First-principles data

formula; symmetry; system; theory; remark; top optical phonon [cm-1]
MnFe2Si; Fm-3m; +1.6% biaxial strain in the (110) plane; r²SCAN; "doubtful; without LO-TO splitting"; 345